Calculated properties

We ran r²SCAN+SOC on tetragonal GePbTe$_{4}$ (I422, #97) (remark: doubtful: it includes the strain energy of another functional's geometry) and found that its energy relative to the composition-weighted average of PbTe$_{2}$ and GeTe$_{2}$ in their I4/mcm forms is 28.37 meV atom⁻¹.